Computed values

r2SCAN run on Co4Pd3Ni2 (space group #12) finished: volume per atom = 12.3 Å³ per atom
r2SCAN run on HfTaTi2O8 (space group #12), (001) biaxial strain, ε = +4.5% finished: net spin moment = 0.08 μ_B/atom
PBEsol run on CaBi2O4 (space group Fd-3m) finished: modulus of rigidity (Hill average) = 31.35 GPa, E_VRH = 85.53 GPa, elastic constant C11 = 137.8 GPa, elastic constant C12 = 88.43 GPa, elastic constant C44 = 36.77 GPa
WC run on Ti2Co3NiSi4 (space group #21) (remark: doubtful: it includes the strain energy of another functional's geometry) finished: formation energy = -0.67 eV per atom
PBEsol run on Ta5Mn4Ir (space group #123) (remark: doubtful: two programs disagree under PBEsol) finished: density of states N(E) averaged over approximately EF ± 0.2 eV = 0.644 states/eV per atom
PBEsol run on wurtzite indium(III) antimonide, [0001] axis strained uniaxially by +2.4% finished: energy relative to the unstrained structure = 4.599 meV atom⁻¹, applied uniaxial stress (σ > 0 for tension) = 1.774 GPa
HSE06 run on YLiO2 (space group #194) finished: D_calc = 3.558 g cm⁻³, ⟨dNN⟩ = 1.898 Å, a-axis length = 3.464 Å, c = 11.48 Å, mean Li-site bond distance (CN = 2) = 1.770 Å; vs observed: YLiO2 (phase not stated): density 4.12 g/cm³
PBEsol+DMFT run on Ru3Al2Si (space group Cmmm) finished: largest lasting magnetic moment of any d shell in the paramagnetic regime = 0.078 μB, largest instantaneous d-shell moment m_inst = 1.402 μB, m*/m_band = 1.146
PET-OMAD-S (machine-learned potential) run on PtPdCdIn (space group Pmmm) finished: bulk elastic modulus = 140 GPa
TPSS run on tantalum monoboride (space group #225) finished: density of states N(E) averaged over approximately EF ± 0.2 eV = 0.184 states/eV per atom, ⟨vF⟩ = 6.248 10⁵ m/s
r²SCAN+D3(BJ) run on WVS2Se2 (space group #187) finished: bulk elastic modulus = 50 GPa
AM05 run on Au3Ni4 (space group C2/m), spins ferromagnetic finished: density of states N(E) averaged over approximately EF ± 0.4 eV = 1.516 states/eV per atom, degree of spin polarisation around EF = -47.09 %, largest atomic spin magnetic moment = 0.474 μB
rev-vdW-DF2 run on PtVMoS6 (space group #8), at 2 GPa finished: density of states N(E) averaged over approximately EF ± 0.2 eV = 0.327 states/eV per atom
BEEF-vdW run on BaBi2 (space group Fd-3m) (remark: doubtful) finished: relative energy vs. the P21/m polymorph = 111.1 meV atom⁻¹
SevenNet-l3i5 (machine-learned potential) run on MoPd7 (space group P-6m2) finished: bulk elastic modulus = 175 GPa
PBEsol run on HfAuF6 (space group #148) (remark: doubtful: it relaxed to a cell whose proportions differ from the given one's by over 8%) finished: density of states N(E) averaged over approximately EF ± 0.2 eV = 0.886 states/eV per atom
PBEsol run on VWO4 (space group Pmn21) finished: net spin moment = 0.24 μ_B/atom
r2SCAN run on AlCrRh4Ga2 (space group #123), at 9 GPa finished: net spin moment = 0.00 μ_B/atom
CHGNet 0.3.0 (machine-learned potential) run on Sr3Ca3HfO8 (space group #12), [001] axis strained uniaxially by +2% finished: volume per atom = 16.5 Å³ per atom
r²SCAN0 run on CuAg2VS3Se (space group #8) finished: computed lowest direct band-gap energy E_dir = 2.843 eV
PBEsol run on BST 50/50 (space group #123), (001) biaxial strain, ε = -0.8% finished: computed band gap = 1.79 eV; vs observed: Ba0.5Sr0.5TiO3 (alloy, Pm-3m): optical gap 3.05 eV (film, spin-coated at 5500 rpm on Si, annealed at 850 C, Tauc plot from reflectance)
LDA run on BaV3O8 (space group C2/m) (remark: doubtful: it includes the strain energy of another functional's geometry) finished: formation energy = -2.92 eV per atom
r2SCAN run on Sc2Ti3N4 (space group #164), (0001) biaxial strain, ε = -1% finished: computed band gap = 0.00 eV
HSE06 run on MnPtS4 (space group #12) finished: largest atomic spin magnetic moment = 3.490 μB
r2SCAN run on Co3Sn2Sb (space group P4/mmm) (remark: doubtful) finished: index of refraction at 589 nm = 3.182
r2SCAN run on Rh6PdCu (space group #12), +1.5% equibiaxial strain in (001), other strain components zero finished: density of states N(E) averaged over approximately EF ± 0.4 eV = 1.355 states/eV per atom, ⟨σ∥⟩ (tension positive) = 7.952 GPa
G0W0+BSE run on C10H6B2F4N4 (space group C2/m) finished: binding energy E_bind of the lowest momentum-direct exciton = 1.479 eV, photon energy of the first optically allowed exciton resonance = 5.269 eV, BSE refractive index at 589 nm = 1.689
PBEsol run on ScHfTi5Nb (space group #38) finished: computed band gap = 0.00 eV
HSE06 run on Pd4Ag2MgZn (space group P4/mmm) finished: formation energy = -0.52 eV per atom
PET-MAD-S 1.6 (machine-learned potential) run on NaAlSe2 (space group #122) finished: elastic constant C44 = 20.16 GPa, Poisson's ratio (Voigt–Reuss–Hill average) = 0.385, longitudinal sound velocity vl (polycrystalline) = 3.529 km s⁻¹, polycrystalline transverse sound velocity = 1.529 km s⁻¹, Debye temperature ΘD from the average sound velocity = 173.2 K
PBEsol run on La2YO2 (space group I4/mmm) finished: volume per atom = 28.0 Å³ per atom
AM05 run on SrMgO4 (space group #5), (100) biaxial strain, ε = +0.5% finished: harmonic average of the effective mass of holes over crystal directions = 1.905 m0